1. a free-standing (001) film of 6 cation layers cut from polar orthorhombic (Pca21) HfO2, polar axis c, 1×2 cell, with 2 × (OH⁻ added on the positive face and H⁺ added on the negative face), doped with 1 Mg for Hf and 1 O vacancy per 52 Å² cell, dopants in the outermost cation layer at the polarization's negative face: LDA on r2SCAN+rVV10 geometries (remark: the same calculation in r2SCAN+rVV10 missed its lab check; the doped film is only metastable with the dopants in the middle) segregation energy from the film's middle (negative if favorable) -1.154 eV per Mg